According to PBEsol+D3(BJ), C$_{22}$H$_{18}$O$_{2}$ (#2) (at 1 GPa) has a calculated minimum direct energy gap of 1.971 eV. At the HSE level, titanium monosilicide (#65) shows a calculated band gap of 0.00 eV. In experiments on TiSi (Pnma), the band gap is 0 eV (metallic, no gap). At the PET-OMat-S (machine-learned potential) level, CuMg$_{2}$As$_{2}$O$_{8}$ (#2) shows a volume per atom of 12.6 Å³/atom. According to MS2, the scandium gallium bromide ScGaBr$_{6}$ (#225) (remark: doubtful) has a hole effective mass m$_{h}$* harmonically averaged over directions of 1.100 m_e. At the optB86b-vdW level, C$_{18}$H$_{16}$N$_{4}$O$_{2}$ (#2) shows a calculated band gap of 1.52 eV. At the r²SCAN level, indium gallium zinc oxide (#160) (+4.5% shear strain between [11-20] and [1-100]) shows an energy relative to the unstrained structure of 4.347 meV per atom and a σ$_{shear}$ of 2.647 GPa. According to r2SCAN-L, Hf5ZrC2P2 (Amm2) (+3% biaxial strain in the (100) plane, other dimensions held) has a density of states within about 0.2 eV of the Fermi energy of 0.392 states/eV per atom. According to HSE, PdNi$_{2}$Co$_{3}$FeMn (#2) has a calculated band gap of 0.00 eV.